Simulation summary

Within r2SCAN, Y₃MgCuAu₂In₂ [Amm2] is found to have a Cu quadrupolar coupling constant C_Q (absolute value) of 10.5 MHz, a highest nuclear quadrupole resonance frequency of copper of 5.46 MHz, a V_zz(In) of -6.37 ×10²¹ V/m², a η_Q(In) of 0.02, an In quadrupolar coupling constant C_Q (absolute value) of 119 MHz and a highest nuclear quadrupole resonance frequency of indium of 19.8 MHz.
Y3Cu4Ge2Si2 [Immm] was studied in r2SCAN, where its Ge quadrupolar coupling constant C_Q (absolute value) equals 36.4 MHz, its highest nuclear quadrupole resonance frequency of germanium equals 5.66 MHz, its V_zz(Si) equals 2.79 ×10²¹ V/m² and its η_Q(Si) equals 0.73.